Simulation summary

[r²SCAN] Au6ZnGa (P-1): unscreened plasma energy of free electrons = 6.77 eV, least unscreened plasma energy over polarisations = 6.32 eV, plasmonic quality −ε1/ε2 at 633 nm = 1.4, sunlight absorbed by an opaque piece = 22 %, daylight through a 10 nm film = 25 %, width of hyperbolic range = 0.00 eV
[r²SCAN] hexagonal La2Ru12P7 (P-6): unscreened plasma energy of free electrons = 1.94 eV, least unscreened plasma energy over polarisations = 1.29 eV, lowest plasmon = 20.94 eV, sunlight absorbed by an opaque piece = 45 %, daylight through a 10 nm film = 20 %, width of hyperbolic range = 0.00 eV
[r²SCAN] Ni3B (Pnma): unscreened plasma energy of free electrons = 3.57 eV, least unscreened plasma energy over polarisations = 2.82 eV, lowest plasmon = 18.19 eV, plasmonic quality −ε1/ε2 at 633 nm = 0.43, sunlight absorbed by an opaque piece = 36 %, daylight through a 10 nm film = 26 %
[r²SCAN] tetragonal SrMgAu5 (I-4m2): unscreened plasma energy of free electrons = 4.85 eV, least unscreened plasma energy over polarisations = 4.50 eV, plasmonic quality −ε1/ε2 at 633 nm = 0.64, sunlight absorbed by an opaque piece = 33 %, daylight through a 10 nm film = 30 %, width of hyperbolic range = 0.00 eV
[r²SCAN] GdMn4Al8 (I4/mmm): unscreened plasma energy of free electrons = 3.73 eV, least unscreened plasma energy over polarisations = 3.62 eV, lowest plasmon = 16.70 eV, sunlight absorbed by an opaque piece = 43 %, daylight through a 10 nm film = 27 %, width of hyperbolic range = 0.00 eV
[r²SCAN] tetragonal FeCo3 (I4/mmm): unscreened plasma energy of free electrons = 7.18 eV, least unscreened plasma energy over polarisations = 6.91 eV, lowest plasmon = 12.10 eV, plasmonic quality −ε1/ε2 at 633 nm = 0.31, sunlight absorbed by an opaque piece = 32 %, daylight through a 10 nm film = 20 %
[r²SCAN] hexagonal Hf4C2AsP (P-6m2): unscreened plasma energy of free electrons = 4.41 eV, least unscreened plasma energy over polarisations = 1.77 eV, lowest plasmon = 20.23 eV, sunlight absorbed by an opaque piece = 52 %, daylight through a 10 nm film = 33 %, width of hyperbolic range = 0.41 eV
[r²SCAN] tetragonal YRu2Ge2 (I4/mmm): unscreened plasma energy of free electrons = 4.32 eV, least unscreened plasma energy over polarisations = 3.77 eV, lowest plasmon = 17.81 eV, sunlight absorbed by an opaque piece = 50 %, daylight through a 10 nm film = 30 %, width of hyperbolic range = 0.00 eV